Q: What does DFT-HSE06 give for CaTaVO6 (space group Cm) (remark: doubtful: the cell and its end members may not have kept one structure)?
A: The energy relative to the composition-weighted average of CaV$_{2}$O$_{6}$ and CaTa$_{2}$O$_{6}$ in their C2/m forms is 36.06 meV/atom.